Simulation summary

- MoS2, sheet: PBE+SOC CBM depth below vacuum 4.1 eV
- rhombohedral InSbS2 (space group R-3m): PET-OMAD-S (machine-learned potential) C44 30.87 GPa, Poisson's ratio (Hill) 0.347, polycrystalline P-wave velocity 3.735 km s⁻¹, vt (polycrystal) 1.808 km s⁻¹, Debye characteristic temperature from elastic data 210.8 K